Simulation summary

Sr2Au3Ga4Si [P-4m2] by DFT (r2SCAN) -> Sr 4d PDOS at EF (states/eV/Sr atom) 0.43, Au 5d PDOS at EF (states/eV/Au atom) 0.099, Ga 4s PDOS at EF (states/eV/Ga atom) 0.066, Ga 4p PDOS at EF (states/eV/Ga atom) 0.44, Si 3p PDOS at EF (states/eV/Si atom) 0.31
CaZnGa2Al [I-4m2] by DFT (r2SCAN) -> Ca 3d PDOS at EF (states/eV/Ca atom) 0.21, Zn 3d PDOS at EF (states/eV/Zn atom) 0.009, Ga 4s PDOS at EF (states/eV/Ga atom) 0.013, Ga 4p PDOS at EF (states/eV/Ga atom) 0.22, Al 3p PDOS at EF (states/eV/Al atom) 0.098
V12WGe3 [Pmmm] by DFT (r2SCAN) -> V 3d PDOS at EF (states/eV/V atom) 1.16, W 5d PDOS at EF (states/eV/W atom) 0.25, Ge 4s PDOS at EF (states/eV/Ge atom) 0.017, Ge 4p PDOS at EF (states/eV/Ge atom) 0.11
HfMnB4 [Pbam] by DFT (r2SCAN) -> Hf 5d PDOS at EF (states/eV/Hf atom) 0.25, Mn 3d PDOS at EF (states/eV/Mn atom) 0.78, B 2p PDOS at EF (states/eV/B atom) 0.072
VZn5 [Cmmm] by DFT (r2SCAN) -> V 3d PDOS at EF (states/eV/V atom) 0.96, Zn 3d PDOS at EF (states/eV/Zn atom) 0.007
Y4C2TeSe [P-6m2] by DFT (r2SCAN) -> Y 4d PDOS at EF (states/eV/Y atom) 0.12, C 2p PDOS at EF (states/eV/C atom) 0.037, Te 5s PDOS at EF (states/eV/Te atom) 0.00, Te 5p PDOS at EF (states/eV/Te atom) 0.21, Se 4p PDOS at EF (states/eV/Se atom) 0.017
LaYMn2Si2 [P4mm] by DFT (r2SCAN) -> La 5d PDOS at EF (states/eV/La atom) 0.79, La 4f PDOS at EF (states/eV/La atom) 0.076, Y 4d PDOS at EF (states/eV/Y atom) 0.60, Mn 3d PDOS at EF (states/eV/Mn atom) 0.60, Si 3p PDOS at EF (states/eV/Si atom) 0.080
Ag3Ga5 [Imm2] by DFT (r2SCAN) -> Ag 4d PDOS at EF (states/eV/Ag atom) 0.056, Ga 4s PDOS at EF (states/eV/Ga atom) 0.11, Ga 4p PDOS at EF (states/eV/Ga atom) 0.30
Zr2MnNi9 [P4/mmm] by DFT (r2SCAN) -> Zr 4d PDOS at EF (states/eV/Zr atom) 0.22, Mn 3d PDOS at EF (states/eV/Mn atom) 0.25, Ni 3d PDOS at EF (states/eV/Ni atom) 0.37
IrPdZnGa [P4mm] by DFT (r2SCAN) -> Ir 5d PDOS at EF (states/eV/Ir atom) 0.25, Pd 4d PDOS at EF (states/eV/Pd atom) 0.20, Zn 3d PDOS at EF (states/eV/Zn atom) 0.008, Ga 4s PDOS at EF (states/eV/Ga atom) 0.038, Ga 4p PDOS at EF (states/eV/Ga atom) 0.21
BaGa2Ge2 [Cmcm] by DFT (r2SCAN) -> Ba 5d PDOS at EF (states/eV/Ba atom) 0.068, Ga 4s PDOS at EF (states/eV/Ga atom) 0.014, Ga 4p PDOS at EF (states/eV/Ga atom) 0.11, Ge 4s PDOS at EF (states/eV/Ge atom) 0.019, Ge 4p PDOS at EF (states/eV/Ge atom) 0.086
La3Ag3Au [Imm2] by DFT (r2SCAN) -> La 5d PDOS at EF (states/eV/La atom) 1.26, La 4f PDOS at EF (states/eV/La atom) 0.12, Ag 4d PDOS at EF (states/eV/Ag atom) 0.040, Au 5d PDOS at EF (states/eV/Au atom) 0.055
ordered Ba0.5Ca0.5Mg5 [Pmmm] by DFT (r2SCAN) -> Ba 5d PDOS at EF (states/eV/Ba atom) 1.48, Ca 3d PDOS at EF (states/eV/Ca atom) 0.81
CaBi2NbO8 [Cmmm] by DFT (r2SCAN) -> Ca 3d PDOS at EF (states/eV/Ca atom) 0.019, Bi 6s PDOS at EF (states/eV/Bi atom) 0.24, Bi 6p PDOS at EF (states/eV/Bi atom) 0.009, Nb 4d PDOS at EF (states/eV/Nb atom) 0.11, O 2p PDOS at EF (states/eV/O atom) 0.13
Ca2Mg2Al15 [R-3m] by DFT (r2SCAN) -> Ca 3d PDOS at EF (states/eV/Ca atom) 0.29, Al 3p PDOS at EF (states/eV/Al atom) 0.25
Cu2Au7Ga2 [C2/m] by DFT (r2SCAN) -> Cu 3d PDOS at EF (states/eV/Cu atom) 0.13, Au 5d PDOS at EF (states/eV/Au atom) 0.10, Ga 4s PDOS at EF (states/eV/Ga atom) 0.13, Ga 4p PDOS at EF (states/eV/Ga atom) 0.44
Ta4MoAs4 [I4/m] by DFT (r2SCAN) -> Ta 5d PDOS at EF (states/eV/Ta atom) 0.48, Mo 4d PDOS at EF (states/eV/Mo atom) 0.29, As 4s PDOS at EF (states/eV/As atom) 0.006, As 4p PDOS at EF (states/eV/As atom) 0.092
PdAuSb4 [P21/c] by DFT (r2SCAN) -> Pd 4d PDOS at EF (states/eV/Pd atom) 0.28, Au 5d PDOS at EF (states/eV/Au atom) 0.18, Sb 5s PDOS at EF (states/eV/Sb atom) 0.078, Sb 5p PDOS at EF (states/eV/Sb atom) 0.44
YSc5Mg4 [P4/mmm] by DFT (r2SCAN) -> Y 4d PDOS at EF (states/eV/Y atom) 1.05, Sc 3d PDOS at EF (states/eV/Sc atom) 1.28
TaSeS2 [Pnma] by DFT (r2SCAN) -> Ta 5d PDOS at EF (states/eV/Ta atom) 0.28, Se 4p PDOS at EF (states/eV/Se atom) 0.15, S 3p PDOS at EF (states/eV/S atom) 0.11
Mg3IrCu2In3 [P-62m] by DFT (r2SCAN) -> Ir 5d PDOS at EF (states/eV/Ir atom) 0.44, Cu 3d PDOS at EF (states/eV/Cu atom) 0.082, In 5s PDOS at EF (states/eV/In atom) 0.11, In 5p PDOS at EF (states/eV/In atom) 0.40
Sc2Pd3Cu3 [Pmmm] by DFT (r2SCAN) -> Sc 3d PDOS at EF (states/eV/Sc atom) 0.62, Pd 4d PDOS at EF (states/eV/Pd atom) 0.19, Cu 3d PDOS at EF (states/eV/Cu atom) 0.17
LaCu6Al5 [Fddd] by DFT (r2SCAN) -> La 5d PDOS at EF (states/eV/La atom) 0.50, La 4f PDOS at EF (states/eV/La atom) 0.055, Cu 3d PDOS at EF (states/eV/Cu atom) 0.066, Al 3p PDOS at EF (states/eV/Al atom) 0.21
RhZr3S6 [R-3] by DFT (r2SCAN) -> Rh 4d PDOS at EF (states/eV/Rh atom) 0.78, Zr 4d PDOS at EF (states/eV/Zr atom) 0.51, S 3p PDOS at EF (states/eV/S atom) 0.094